Simulation summary

compound & case & functional & remark & result \\
\hline
wurtzite Al$_{0.67}$Sc$_{0.33}$N with 2.08% Si on the cation sublattice and 2.08% C on the anion sublattice & cell and ions relaxed to zero stress, single Al$_{31}$Sc$_{16}$SiCN$_{47}$ SQS cell & r2SCAN+rVV10 & - & longitudinal sound speed along c at open circuit 8.85 km/s \\
gaseous HfBr3⁻ & singlet, anion of: hafnium tribromide & ωB97X-D3(BJ) & - & Hirshfeld charge on the Hf atom -0.05 e; Hirshfeld charge on each Br atom -0.32 e \\
gaseous Cu(NEt2) & - & ωB97M-V//PBE0-D3(BJ) & - & ground-state spin multiplicity 1 \\
Cu$_2$O(100) with a bridging OH density of 5.6 nm⁻², as a model of the native oxide on Cu & reaction Mo(cht)(CO)3 → C10H7MoO3* + H* (by C-H scission; Mo(cht)(CO)3 = tricarbonyl(cycloheptatriene)molybdenum), in-plane cell area 1.43 nm² & rev-vdW-DF2//r2SCAN+rVV10 & r2SCAN+rVV10 missed its lab check on barriers & activation barrier (from the adsorbed state) 1.58 eV; transition-state energy (relative to the separated reactants) 0.81 eV \\